{"formula": "SnGe3O8", "sg": "No. 65", "case": "uniaxial strain ε = -3% along [001]", "xc": "r2SCAN+D3(BJ)", "directional harmonic mean hole mass ⟨1/mh*⟩⁻¹ [m_0]": 1.373, "strain energy [meV/atom]": 13.19, "uniaxial stress (+ tensile, − compressive) [GPa]": -14.20}
{"formula": "HfSc2Fe", "sg": "P4/mmm", "xc": "PET-OMat-S (machine-learned potential)", "volume per atom [Å³/atom]": 19.2}
{"formula": "SnGe2SiO8", "sg": "No. 35", "xc": "DFT (LDA)", "calculated Eg^dir [eV]": 2.059}
{"formula": "TiHfS4", "sg": "No. 115", "xc": "DFT-r2SCAN", "directional harmonic mean hole mass ⟨1/mh*⟩⁻¹ [m_0]": 0.343}
{"formula": "HfZrO4", "sg": "P-4m2", "case": "-2.25% biaxial strain in the (001) plane", "xc": "PET-MAD-S 1.6 (machine-learned potential)", "volume per atom [Å³/atom]": 10.8}
{"formula": "Al6P5As", "sg": "No. 156", "case": "at 2 gigapascals", "xc": "DFT-PBEsol", "directional harmonic mean hole mass ⟨1/mh*⟩⁻¹ [m_0]": 0.387}
{"formula": "PtNi7", "sg": "C2/m", "xc": "DFT-r2SCAN", "N(E) within ~0.2 eV of EF [states/eV per atom]": 1.078, "spin polarisation near the Fermi level [%]": -73.02, "highest spin magnetic moment among all atomic sites [Bohr magnetons]": 0.853}
{"formula": "niobium disulphide (NbS2)", "case": "two-dimensional crystal", "xc": "DFT-PBE", "⟨dNN⟩ [Å]": 2.482, "z_max − z_min of the atomic positions [Å]": 3.080, "unit-cell parameter a [Å]": 3.375, "unit cell dimension b [Å]": 5.842, "average Nb-site bond length (8 nearest neighbors) [Å]": 2.706}
{"formula": "SiSn", "sg": "No. 166", "case": "under biaxial strain of +1% in the (11-20) plane", "xc": "HSE06@PBE", "remark": "doubtful: the step to a band edge, which was taken from another method's bands, may not hold here", "calculated Eg^dir [eV]": 0.874}
{"formula": "Al6GaPAs6", "sg": "No. 44", "xc": "PET-OMAD-S+D3(BJ) (machine-learned potential)", "remark": "without LO-TO splitting", "highest optical phonon frequency at Γ [1/cm]": 441}
{"formula": "VNbSe4", "sg": "P-6m2", "case": "-0.8% biaxial strain in the (0001) plane", "xc": "vdW-DF-cx", "magnetization M [μ_B/atom]": 0.14}
{"formula": "Cu2SeBr2", "sg": "Pmmm", "case": "at 1 GPa", "xc": "DFT (LDA)", "N(E) within ~0.2 eV of EF [states/eV per atom]": 0.715}
{"formula": "SrAl2Si2", "sg": "P-3m1", "case": "at 2 GPa", "xc": "DFT-r2SCAN", "(V − V0)/V0 [%]": -2.913}
{"formula": "GeSiO4", "sg": "No. 65", "case": "under biaxial strain of -1.5% in the (001) plane", "xc": "PBE+D3", "volume per atom [Å³/atom]": 8.7}
{"formula": "In8P3As5", "sg": "No. 6", "case": "Pm-ordered, unlike-pair fraction 42%", "xc": "GFN1-xTB (tight binding)", "energy measured from that of the Amm2 ordering with an unlike-pair fraction of 42% [meV/atom]": -0.568}
{"formula": "HfSn3O8", "sg": "Pm", "xc": "PET-OMat-S (machine-learned potential)", "volume per atom [Å³/atom]": 14.2}
{"formula": "Cr3Si-type triniobium aluminide", "xc": "SCAN", "N(E) within ~0.2 eV of EF [states/eV per atom]": 1.363}
{"formula": "Pt2SSe3", "sg": "No. 8", "case": "+1.6% biaxial strain in (100), no Poisson relaxation", "xc": "DFT (LDA)", "remark": "doubtful", "N(E) within ~0.2 eV of EF [states/eV per atom]": 0.212}
{"formula": "Sb2STe2", "case": "sheet", "xc": "GLLB-SC", "calculated Eg^dir [eV]": 1.479}
{"formula": "WSTe", "case": "two-dimensional crystal", "xc": "DFT-HSE06", "calculated VBM–CBM gap [eV]": 1.89}
{"formula": "NbTaY2O8", "sg": "No. 71", "case": "at 5 gigapascals", "xc": "DFT-PBE", "unit-cell parameter a [Å]": 6.446, "unit cell dimension b [Å]": 6.896, "unit-cell parameter c [Å]": 7.084, "density [g/cm^3]": 6.113, "⟨dNN⟩ [Å]": 2.019, "shortest Ta nearest-neighbour distance [Å]": 1.951}
{"formula": "Al3Ga2InN6", "sg": "No. 8", "xc": "PW91", "conduction-band effective mass [m_0]": 0.21}
{"formula": "ScSbSe2Te", "sg": "No. 160", "case": "uniaxial strain ε = +0.75% along [1-100]", "xc": "DFT (LDA)", "volume per atom [Å³/atom]": 25.8}
{"formula": "Nb2TaHfN4", "sg": "No. 10", "case": "at 2.5 gigapascals", "xc": "DFT-PBEsol", "N(E) within ~0.2 eV of EF [states/eV per atom]": 0.388}